Calculated properties

r2SCAN+rVV10 predicts that polar orthorhombic (Pca21) HfO2 with Ca on 3.12% of the cation sites and Ta on 6.25% of the cation sites (σ = 0, one Hf29Ta2CaO64 SQS supercell, coherent polarization reversal with polar/spacer layer exchange) has a mean travel of the anions relative to the cations of 0.574 Å and an effective charge of an anion over its travel of -1.95 e.